Calculated properties

Cu3AsO3 (R3c, no. 161) (spin-unpolarized) was studied in r2SCAN+U, where its crystal density equals 5.04 g cm⁻³.

Zn5As2S10 (C2, no. 5) was studied in DFT-r2SCAN, where its formation energy from the elements equals -0.5 eV/atom.

Li2SnF6 (P-31m) was studied in DFT-r2SCAN, where its G-modulus equals 42 GPa and its Young's modulus equals 105 GPa.

Within DFT-HSE06, RbMgAlP2 (P2/m, no. 10) is found to have a theoretical bandgap of 2.0 eV.

Ag3TaSe4 (P-43m, no. 215) (temperature: 300) was studied in r2SCAN+rVV10, where its r2SCAN BTE lattice thermal conductivity along c at 300 K equals 1.50 W/m-K.

Within DFT-r2SCAN, MgSnN2 (R-3m) is found to have a crystal density of 6.35 g cm⁻³, a formation energy with respect to competing phases of 68 meV atom⁻¹ and a cohesive energy (E_coh) of 4.06 eV/atom.

Within DFT-r2SCAN, Ba3BO4F (I4/mcm, no. 140) is found to have a V/N of 15 Å^3/atom.

Within DFT-r2SCAN, the (100) surface of Cu (Fm-3m) is found to have a work function φ of 4.6 eV. When the (100) surface of Cu (Fm-3m) is measured, the work function is 4.5 eV (single crystal, (100) face).

Within phonons at Γ and the response to a field (r2SCAN+rVV10), MgAl2SnSb4 (I-4, no. 82) (temperature: 600, bands: hse06, carriers: electrons, doping: 19) is found to have an ε_s (AMSET input) of 13.2 and an effective polar phonon frequency in energy units of 30 meV.

ZrRuPo (F-43m, no. 216) was studied in DFT-r2SCAN, where its formation energy from the elements equals -0.5 eV/atom.

Within Boltzmann equation in r2SCAN+rVV10, Be2SiS4 (P21, no. 4) (temperature: 300) is found to have a BTE-calculated mean phonon thermal conductivity κ_ph at 300 K using the r²SCAN functional of 14.53 W/m-K, a smallest principal value of the lattice thermal conductivity tensor at 300 K from r²SCAN with van der Waals interactions of 8.92 W/m-K, a ratio of the largest to the smallest principal lattice thermal conductivity at 300 K in r2SCAN with van der Waals interactions of 2.3, a mean phonon Γ/ω (r2SCAN+vdW, 300 K) of 0.4 % and a Wigner coherence term as a fraction of the total lattice thermal conductivity at 300 K (r2SCAN, Boltzmann transport) of 2.13 %.

Within DFT-r2SCAN, L-SbOF (Pnma) is found to have an electron Fröhlich coupling constant α of 3.56, a large-polaron binding energy E_p (electrons) of 183.8 meV, a Fröhlich polaron coupling constant α_h of valence-band holes of 3.91, an optical dielectric constant entering the Fröhlich polaron model of 3.70 and a static relative permittivity ε_s entering the polaron model of 20.4.

Within DFT-r2SCAN, C11b niobium disilicide is found to have a crystal density of 5.63 g cm⁻³, a formation energy with respect to competing phases of 116 meV atom⁻¹, a cohesive energy (E_coh) of 5.68 eV/atom and a DOS at E_F of 0.28 per eV per atom. In experiments on NbSi2 (CrSi2 type, P6222), the density is 5.65 g/cm³ (from lattice parameters).

Within DFT-r2SCAN, a (150) slab of Nd3ON2 (Immm, no. 71) is found to have a specific surface energy of 1.2 J m-2.

Within DFT-r2SCAN, the (110) surface of MnAl2CrN4 (I-4) is found to have a specific surface energy of 2.1 J m-2.

Co3GeSi5 (P3m1) (start: r²SCAN) was studied in G0W0 from r2SCAN, where its G0W0 quasiparticle weight at the Fermi level (r2SCAN starting point) equals 0.70, its Fermi-level band narrowing in r2SCAN-based single-shot GW equals 15 % and its width of the occupied bands in r²SCAN-based single-shot GW equals 14.02 eV.

CaZnBi2 (I4/mmm, no. 139) was studied in r2SCAN+rVV10, where its G-modulus equals 20 GPa and its Young's modulus equals 52 GPa.

Within r2SCAN+rVV10, a (010) slab of Ga7AlSb4As4 (Pm, no. 6) is found to have a specific surface energy of 0.7 J m-2.

Within DFT-r2SCAN, a (100) slab of LaPd4Ag (Cmmm, no. 65) is found to have a work function φ of 4.2 eV.

Within DFT-r2SCAN, NH4Na2Tl3Be2InAlF14 (P1, no. 1) is found to have a high-frequency dielectric constant ε_∞ (r2SCAN) of 2.71.

NaAlSb4 (Pnma, no. 62) was studied in r2SCAN+rVV10, where its V/N equals 30 Å^3/atom.

Cu2CdSiS4 (P-42m) (temperature: 600, bands: hse06, doping: 21) was studied in Boltzmann transport at a constant relaxation time (r2SCAN's bands fitted to HSE06's, with spin-orbit coupling), where its doping-optimized n-type power factor at 600 K for a 10 fs scattering time equals 11.8 μW/(cm K²), its best-axis power factor S²σ at optimal electron doping at 600 K for a relaxation time of 10 fs equals 12.1 μW/(cm K²), its peak σS² along the most favorable axis relative to σS² along the least favorable axis at equal n-type doping (600 K) equals 1.1, its p-type Seebeck coefficient S (CRTA, p = 10²¹ cm⁻³, T = 600 K) equals 107 μV/K, its inertial (conductivity) effective mass at 10²¹ holes/cm³ and 600 K equals 1.54 m_e and its hole complexity factor at 600 K and p = 10²¹ cm⁻³ equals 1.4.

Within r2SCAN+U, Be18Al3CrO24 (P-31m, no. 162) is found to have a V/N of 7 Å^3/atom.

Within r2SCAN, for the best-conducting or the mean polarisation, TiVC (I-42d, no. 122) (remark: above a zero of ε1 at 1.31 eV that is too damped to count) is found to have a lowest plasmon resonance energy (max-conductivity or avg. polarization) of 15.77 eV.